DFT results

orthorhombic Cr2MoSi (space group Ama2)
functional: PBE
mean distance from Mo to its 14 nearest neighbours: 2.715 Å